Computed values

| Formula | Method | Remark | Result |
|---|---|---|---|
| Rh on InAlAs₂ (110) | r²SCAN | - | interface energy 0.04 J/m² |
| cubic MgSe₂ (100) deposited on tetragonal Bi₂O₂Se (101) | r2SCAN+rVV10 | - | work of separation 0.30 J/m²; shortest distance across 3.16 Å; interface dipole 0.07 eV |
| hexagonal PtSb (101̄1) deposited on hexagonal YCuO₂ (101̄0) | r2SCAN+rVV10 | this method failed a lab check: work of separation | work of separation 0.97 J/m² |
| Cc Ga2S3(010) on I-42d MgSiAs2(110) | r2SCAN+rVV10 with HSE06 band edges | - | valence offset (film less substrate) -0.70 eV; conduction offset (film less substrate) 0.52 eV |